Calculated properties

formula & space group & system & functional & remark & result \\
\hline
Sn$_2$GeSiO$_8$ & #10 & neutral Si-on-Ge antisite defect (Si$_\text{Ge}$), 48-atom supercell, referenced to the pure elements & PBE & doubtful: it includes the strain energy of another functional's geometry & formation energy -3.0 eV \\
Al$_3$PAsSb & #156 & neutral As vacancy (V$_\text{As}$), 24 atoms per supercell & PBEsol & doubtful & total spin moment m$_s$ of the cell 0.333 Bohr magnetons; maximum local spin moment 0.023 Bohr magnetons \\
CuPtAl6 & P4/mmm & - & PBE & - & average DOS within approximately ±0.4 eV of the Fermi level 0.369 states/eV per atom; enthalpy of mixing ΔH$_{mix}$ from the Pm-3m end members CuAl$_3$ and PtAl$_3$ -6.111 meV/atom \\
ZrMoN$_2$(11-20) surface & #187 & d$_{slab}$ = 5.5 Å & PBE & - & average DOS within approximately ±0.2 eV of the Fermi level 0.272 states/eV per atom \\
Ba2CoNiO5 & P4/mmm & - & WC & - & net magnetization 0.5 Bohr magnetons per atom \\
TiSn2S6 & C2/m & sheet, 2 layers & LDA & - & electron band mass 0.97 m_e \\
SnSiGe$_2$O$_8$ & #2 & - & SevenNet-0 (machine-learned potential) & - & bulk modulus B 213 GPa \\
Fe$_6$Sn$_3$Si$_2$Ge & #187 & - & PBE & - & net magnetization 0.7 Bohr magnetons per atom \\